DFT results

## V4AuC3 (P63/mmc)
DFT-r2SCAN results
electronic DOS in a window of about ±0.4 eV centered on the Fermi energy: 0.566 states/eV per atom

## Ta3ReSe8 (Imm2), neutral antisite rhenium on the tantalum sublattice (site 2 of 2), 24-atom cell
rev-vdW-DF2 results
remark: doubtful: the average over energy may be far from the value at the Fermi level itself, and can even change the other way
electronic DOS in a window of about ±0.4 eV centered on the Fermi energy: 0.182 states/eV per atom

## Au4InSn2 (Pbam), (010) surface, 15.6 Å film
HSE03 results
WF: 4.38 eV

## Ta9As2Te16 (P1), middle pair
rev-vdW-DF2 results
remark: doubtful: it includes the strain energy of another functional's geometry
energy of the pair relative to the two isolated defects: 0.232 eV

## InAuAs2 (C2/m), (010) face, 3.7 Å film
DFT-r2SCAN results
E_vac − E_CBM: 4.40 eV

## ScMnGe (I4/mmm)
PBEsol+DMFT results
largest persistent d-electron local moment in the paramagnet: 3.314 μB
max. instantaneous d moment: 3.527 μB

## CoPt3 (I4/mmm), Zn substituting for Co, 1 in 8
DFT-r2SCAN results
electronic DOS in a window of about ±0.4 eV centered on the Fermi energy: 0.978 states/eV per atom
DOS spin polarization near E_F: -23.43 %
net spin magnetic moment per cell: 21.47 μB
largest local magnetic moment (spin contribution): 2.232 μB

## TiRu4NiAl2 (R-3m), neutral aluminum vacancy, 32-atom cell
DFT-r2SCAN results
mean outward displacement of first-shell atoms from the defect site: -0.056 Å
maximum atomic displacement in the host lattice: 0.156 Å

## Pt4NiAu (P4/mmm)
PET-OMat-S (machine-learned potential) results
formation enthalpy: -0.03 eV/atom

## rhombohedral BiFeO3 (R3c)
DFT (LDA) results
largest local magnetic moment (spin contribution): 3.514 μB
experiment: ordered moment 3.75 μB (R3c, for Fe)

## LiZn2GaS4 (I-42m), aluminum dopant on a zinc site, 1 in 8
DFT-r2SCAN results
substitutional energy: 1.35 eV

## PdAgF6 (P-1)
HISS results
remark: doubtful: the average over energy may be far from the value at the Fermi level itself, and can even change the other way
electronic DOS in a window of about ±0.4 eV centered on the Fermi energy: 0.336 states/eV per atom

## Ta4Te5Se (Pm)
DFT-PBEsol results
electronic DOS in a window of about ±0.4 eV centered on the Fermi energy: 0.428 states/eV per atom

## Sc3InAl2N6 (Pmmm), Ge substituting for Al, 1 in 8
DFT-HSE06 results
remark: doubtful: the cell isn't fully relaxed
theoretical largest gap near E_F: 1.068 eV
theoretical energy of the lowest unoccupied state relative to the highest occupied state: 0.000 eV
net spin magnetic moment per cell: 0.500 μB
largest local magnetic moment (spin contribution): 0.122 μB

## ScZrRuGa (P4mm), (110) face, 9.2 Å film
DFT-PBEsol results
electronic DOS in a window of about ±0.2 eV centered on the Fermi energy: 0.673 states/eV per atom

## Ti2Ir6B (P4/mmm), neutral antisite iridium on the titanium sublattice, 36-atom cell
r²SCAN+SOC results
electronic DOS in a window of about ±0.4 eV centered on the Fermi energy: 0.562 states/eV per atom

## CV2 (P-3m1), oxygen dopant on a carbon site, 1 in 9
DFT-HSE06 results
remark: doubtful: it includes the strain energy of another functional's geometry
substitutional energy: -1.92 eV

## Be4Sn4P4BiSb3 (P1)
DFT-HSE06 results
mean atomic volume: 23.7 Å^3/atom

## Mg3Ru2Ga3 (P-62m), nickel dopant on a ruthenium site, 1 in 6
DFT-r2SCAN results
electronic DOS in a window of about ±0.4 eV centered on the Fermi energy: 0.456 states/eV per atom

## Ca2Zn4Ga3Al (C222), lead dopant on a gallium site (5-fold site), 1 in 9
DFT-r2SCAN results
lattice parameter a: 5.892 Å
length of lattice vector b: 5.903 Å
lattice parameter c: 11.06 Å
average nearest-neighbor distance at the 5-coordinate dopant site: 2.737 Å
volume change per atom: 2.481 %

## Zr3Ti2Al3 (C2)
DFT-PBEsol results
formation enthalpy: -0.31 eV/atom

## TaW2MoSe8 (P-6m2), neutral lithium interstitial, 36-atom cell, from the pure elements
DFT-r2SCAN results
remark: doubtful: it includes the strain energy of another functional's geometry
E_form: -0.50 eV

## HfTiGe4 (C2/m)
DFT (LDA) results
electronic DOS in a window of about ±0.2 eV centered on the Fermi energy: 0.562 states/eV per atom

## monoclinic GaTe (C2/m), sheet, 2 layers
rev-vdW-DF2 results
harmonic average of the effective mass of holes over crystal directions: 0.545 mₑ